compound & space group & case & functional & work function [eV] \\
\hline
(11$\bar{2}$0)-oriented Ni$_2$Cu$_2$Al$_3$ surface & #160 & 5.4 Å film & r2SCAN+rVV10 & 4.43 \\